{"compound": "magnesia (MgO)", "space_group": "Fm-3m, No. 225", "system": "Na_i defect", "method": "HSE06 + a hydrogenic model with r²SCAN's band mass", "remark": "a lower state may be missing; the host's gap may be too narrow; this method missed its lab check", "ε(+1/0) − Ev [eV]": 6.49, "donor ionization energy (+1/0) [eV]": 0.05}